Computed values

At the r2SCAN level, Sr2Ru3O8 (C2/m) shows an incompressibility of 127 GPa.